[LDA] Cd₂S₄Si [I4̄2m], uniaxially strained by +1% along [100]: volume per atom = 23.1 Å3/atom